Simulation summary

zinc-blende GaSb in F-43m, Cu on Ga's site, charge -2, no free-carrier scattering, 1e20 defects/cm³, 300 K, relaxation-time approximation by PBEsol (partly with r²SCAN force constants) + T-matrix and Boltzmann transport (remark: the same calculation in r2SCAN missed its lab check on dopants that give free carriers; the defect's scattering is probably a little low; the host's gap nearly or wholly closes in this functional) → frequency up to which the spectral thermal conductivity integrates to 50% of κ_lat 1.1 THz, phonon mean free path Λ corresponding to a normalized cumulative thermal conductivity of 50% 400 nm
bare α-Al2O3(1-102), etch step CH3Cl(g) → CH3 (on 1 O) + Cl (on 1 Al) (CH3Cl breaking its C-Cl bond), 1.22 nm² cell by r²SCAN+rVV10 → chlorine–carbon separation in the transition state for the bond that breaks 2.36 Å, lower bound on the wavenumber of the unstable (imaginary) mode at the TS 504 cm^-1
the reaction Al(CH3)3* → Al(CH3)2* + CH3* on Al-terminated γ-TiAl(110) precovered with 4.4 N(CH3)2 per nm², 1.37 nm² cell by harmonic transition-state theory on optB88-vdW//rev-vdW-DF2 (remark: the same calculation in rev-vdW-DF2 missed its lab check on clean surfaces' barriers; the layer rearranges into a higher form than its reference, and a lower one may exist; the saddle has no imaginary mode on a rigid slab) → log₁₀(k_−1/s⁻¹), reverse step, per site with θ = 1 for each reacting adsorbate, T = 300 °C 0.2
free-standing (010) slab of polar orthorhombic (Pca21) Hf0.5Zr0.5O2 with 6 cation layers, polar axis along c, alternating Hf/Zr layers, 2 extra O per 27 Å² on each face, bound as peroxide by HSE06 on r²SCAN+rVV10 geometries (remark: not checked against measurements; the bare film is only metastable) → energy to add oxygen from O2 to the adsorbate-free film as peroxide, per added atom (negative if downhill) 0.298 eV, ionisation energy change ΔIE from the bare film (bulk band-edge reference, two-face average) 1.16 eV
reaction MoOCl4* → MoCl4* + O* on Si-terminated Mo3Si(110) precovered with 5.9 CH3 per nm², surface cell area 1.35 nm² by optB88-vdW//rev-vdW-DF2 (remark: the same calculation in rev-vdW-DF2 missed its lab check on clean surfaces' barriers; the layer rearranges into a higher form than its reference, and a lower one may exist) → activation energy from the adsorbed reactant 0.70 eV, transition-state level on the energy profile, with the gas-phase reactant as zero -1.70 eV, transition-state destabilisation relative to the clean surface, both energies referenced to the gas (positive = less stable) 1.34 eV
Cl/Si(111) (1 ML, one Cl on each top Si), surface Si atom (bonded to 3 Si, and to F of the adsorbate; 5.4 Å below the adsorbate-free surface's top heavy atom) beside reacted XeF2 (split into Xe (with no bond to the surface) and 2 × F (on Si)), at a coverage of 0.87/nm² by r²SCAN on r²SCAN+rVV10 geometries (remark: other products may be lower) → ground-state Bader charge of Si 0.44 e, Q_Bader of Si (final state, incl. core-hole charge) -0.42 e
4H polytype of SiC (P6₃mc) with magnesium substituted for 6.25% of its carbon atoms (3.0×10²¹ dopants per cm³), periodic array of neutral dopants, site beside 4 Si (quasi-cubic), at the undoped r2SCAN lattice, site symmetry 1, no spin-orbit coupling by HSE06 on r²SCAN geometries (remark: not checked against measurements; the structure may be peculiar to so small a cell; another form is close in energy, and other methods may prefer it) → calculated gap between occupied and unoccupied bands of the doped supercell at the sampled k-points 0.497 eV
OSG (SiCOH) with one methyl group per Si atom (modeled as Si22C22O33H66), reaction Si-O + H2S → Si-SH + H-O of one molecule with one Si-O bond, in the pre-reaction complex at one 1.64 Å bond selected for its low-energy transition state, attacked Si coordinated to 3 O and 1 C, leaving O to 2 Si at 127° to that bond by r²SCAN+rVV10 (remark: the glass is a bond-switching model) → internuclear distance r between the attacked silicon and the leaving oxygen 1.65 Å, d(Si–S) between the attacked atom and the S from the molecule 4.01 Å, interatomic distance between the reacting molecule's S and the migrating H 1.35 Å, internuclear distance r from the migrating H to the leaving-group O 2.13 Å
amorphous ternary oxide containing indium and gallium in a mole ratio of 1 to 5, O atom (neighbours Ga at 1.90 Å (which has 5 O), Ga at 1.91 Å (4 O), Ga at 1.92 Å (3 O); 2.62 Å from the defect) at an O vacancy holding one H (charge +1; as H on metal; the missing O was bonded to 1 In and 2 Ga; nearest metals Ga at 1.8 Å, In at 2.3 Å, Ga at 3.0 Å, Ga at 3.6 Å and Ga at 3.7 Å) by DFT (r2SCAN) (remark: not checked against measurements; a learned potential made the glass; includes a lasting rearrangement of the glass; without the cell's charged background, about 0.2 eV higher per unit of positive charge; with the core hole its sign may differ) → initial-state chemical shift of the O 1s binding energy from its mean in the defect-free film 0.25 eV, defect-induced initial-state shift in the O 1s binding energy of the same atom 1.28 eV
α-cristobalite SiO2(101) surface with 4.9 single silanol groups per nm², band of the Si-O stretch of OH bonded to Si (mixed with the bend of OH bonded to Si; motion of the slab's own bonds; the lower in wavenumber of 2 such; one mode per cell) at the reacting site after the step O-HfCl3* + iPrOH → O-HfCl2(OiPr)* + HCl (earlier: HfCl4 binds at O-H and loses Cl as HCl), cell area 1.6 nm² by rev-vdW-DF2 (remark: such values missed their lab check in r2SCAN+rVV10; the product may have lower forms) → harmonic frequency 903 cm^-1
A-type lanthana, nitrogen-for-oxygen substitution paired with a hafnium-for-lanthanum substitution, charge +1, spin 1/2, on the O site with 6 La at a mean 2.73 Å, about C1 symmetry, nucleus: La with 6 O at 2.36 to 2.71 Å and 1 N at 2.75 Å, 2.75 Å from the atom with the most spin by r²SCAN on HSE06 geometries (remark: this charge is never the stable one; the isotropic part lacks core polarization) → isotropic part of the ¹³⁹La hyperfine tensor -12.9 MHz, lanthanum-139 axial hyperfine parameter b (with A∥ = a + 2b) 1.96 MHz
tetragonal STO in I4/mcm, tetragonal, niobium-for-titanium substitution paired with a magnesium-for-titanium substitution, q = -1 by DFT (r2SCAN) → average net Bader charge of 2 titanium atoms at a distance of 4.3 Å from the defect centre 2.27 e, average net Bader charge of 3 strontium atoms at a distance of 4.7 Å from the defect centre 1.62 e, Q_Ti (Bader, single atom at r = 5.8 Å from the defect centre) 2.28 e
a single Mn adatom on monolayer 1T-HfSe2 by DFT-PBEsol (remark: the same calculation in r2SCAN+rVV10 missed its lab check on barriers; a closer site of lower spin may have been missed) → lowest hopping diffusion barrier 0.775 eV
amorphous Ru48Ta12C40, melt-quenched, atoms at rest by PBEsol + Kubo-Greenwood (remark: the same calculation in r2SCAN missed its lab check on glasses; some light atoms bonded to each other; a learned potential made the glass) → electrical resistivity in the T → 0 limit 186 μΩ-cm
one Zn-for-Sc substitution 2.6 Å deep in ScSi(010) with Sc termination, c shortest, b longest axis (c < a < b) by rev-vdW-DF2 → perpendicular height of zinc measured from the outermost atoms of the clean surface -2.95 Å, Zn offset from the lattice site 0.32 Å, d_min(Zn–Si) 2.53 Å, Zn Bader charge 0.15 e, max. host atom displacement 0.10 Å
the reactant complex of the gas-phase protolysis Sc(N(CH3)2)3 + CH3OH → Sc(N(CH3)2)2(CH3O) + HN(CH3)2, singlet by ωB97M-V//ωB97X-D3(BJ) (remark: not checked against measurements) → enthalpy change from the free reactants at 298 K -93.2 kJ mol⁻¹